First-principles data

Q: What does r2SCAN+rVV10 give for the silver cadmium gallium telluride Ag3Cd5Ga9Te20 [#146]?
A: The V/N is 31.0 A^3/atom.

Task: estimate the r2SCAN+rVV10 result for LiSi3As3 [Pnma].
Answer: formation energy per atom -0.24 eV/atom

Q: What does r2SCAN give for HBO2 [#5]?
A: The crystallographic density Dx is 2.62 g/cc and the energy of cohesion is 5.51 eV/atom.
When HBO2 (cubic, P-43n) is measured, the density is 2.486 g/cm³ (298 K).

Q: What does DD-RSH-CAM with spin-orbit coupling give for KNbTe2 [P63/mmc]?
A: The calculated excess of the smallest direct bandgap over the fundamental bandgap at the DD-RSH-CAM level is 0.03 eV.

Task: estimate the r2SCAN result for SrCa3Al3Si5 [P3m1].
Answer: V/N 22.5 A^3/atom

Q: What does r2SCAN+rVV10 give for anti-K2NiF4-type K4OBr2?
A: The B0 is 20 GPa.

Q: What does HSE06 give for CsGaSi7Te12 [#1]?
A: The formation energy per atom is -0.26 eV/atom.

Q: What does HSE06 give for the potassium sodium lithium phosphide KNaLiP7 [#61]?
A: The calculated energy gap is 2.83 eV.

Task: estimate the Boltzmann equation in r2SCAN+U result for the platinum vanadium oxide Pt2VO6 [#87] (temperature: 300, grain: 50).
Answer: mean relative phonon linewidth at 300 K (BTE, r2SCAN+U) 0.47 % and proportion of κ_lat due to intermode phonon tunnelling at 300 K (Boltzmann transport, r²SCAN+U) 0.65 %

Q: What does r2SCAN give for the Mg-Ni-Ga compound Mg2NiGa [#216]?
A: The shear modulus G is 20 GPa and the elastic modulus is 55 GPa.

Task: estimate the Boltzmann equation in r2SCAN result for AgGaGeSiAs4 [#82] (temperature: 300, grain: 50).
Answer: orientation-averaged phonon thermal conductivity at 300 K from r²SCAN Boltzmann transport calculations 9.37 W/mK, 300 K lattice thermal conductivity (LTC) in the lowest-κ direction from r2SCAN Boltzmann transport calculations 8.17 W/mK, ratio of maximum to minimum directional lattice thermal conductivity at 300 K from the Boltzmann transport equation with the r2SCAN functional 1.22, mean relative phonon linewidth at 300 K (BTE, r2SCAN) 0.84 %, r2SCAN BTE coherent share of κ_lat at 300 K 0.74 % and r²SCAN κl,avg at T = 300 K and grain size d = 50 nm 3 W/mK

Q: What does r2SCAN give for Cd3(AsO4)2 [#14]?
A: The crystallographic density Dx is 5.56 g/cc, the decomposition energy ΔEd (compound minus competing phases) is -28 meV atom⁻¹ and the energy of cohesion is 3.87 eV/atom.

Q: What does Meep, on r2SCAN+rVV10 with the gap of HSE06 give for Bi5Pd2Ge3Sb5O30 [#5]?
A: The polarization extinction ratio (PER) of the wire grid at 193 nm is 59.6 dB and the wire-grid transmittance T at λ = 193 nm is 28 %.

Q: What does HSE06 give for Cu2Mg2Hg3CdGa2Te10 [#5]?
A: The calculated energy gap is 1.17 eV.

Task: estimate the r2SCAN+rVV10 result for the (111) face of thallium tin bromide TlSn2Br5 [#140].
Answer: E_surf 0.26 J/m^2

Task: estimate the r2SCAN result for Ca5In2Sb2P4 [Pbam].
Answer: formation energy per atom -1.02 eV/atom